With DFT-PBEsol, we obtain for a (10-10) slab of CrFe3Sb4 (chromium iron antimonide) in P-3m1, No. 164 (3.4 Å thin film) a net magnetization of 1.4 μB/atom. Calculations on the (110) intermetallic NbCoNiAl surface in F-43m, No. 216 (8.3 Å thin film) with DFT (r2SCAN) yield a net magnetization of 0.3 μB/atom. With PBEsol+SOC, we obtain for intermetallic Co2Ni in I41/amd, No. 141 a net magnetization of 1.3 μB/atom. Calculations on intermetallic FePt2 in I4/mmm, No. 139 with HSEsol yield a net magnetization of 1.4 μB/atom.